When neutral antisite Sb on the Ga sublattice in Ga1 Sb1 (32 atoms per supercell) is calculated with PBE0 (remark: doubtful), the net spin moment of the cell is 0.000 μB. When a neutral N vacancy (site 7 of 8) in SiGe5N8 (Pm) (28-atom cell) is calculated with DFT-PBEsol (remark: doubtful), the net spin moment of the cell is 0.368 μB and the largest spin moment on one atom is 0.049 μB.